First-principles data

Compound	Symmetry	System	Theory	sum of Ga atomic spin populations [electrons]	sum of In atomic spin populations [electrons]	sum of O atomic spin populations [electrons]	sum of Pt atomic spin populations [electrons]	sum of Zn atomic spin populations [electrons]
ZnGaInO$_{4}$	No. 10	platinum on the gallium site (PtGa), row-ordered Ga/Zn, charge state 0, S = 1/2, approximate Cs symmetry	HSE	0.00	0.00	0.36	0.61	0.03